First-principles data

Compound & Symmetry & Functional & Mean distance from the Y site to its 6 nearest neighbours [Å] \\
\hline
monoclinic AlN6Sc3Y2 & C2/m, no. 12 & PBEsol & 2.352 \\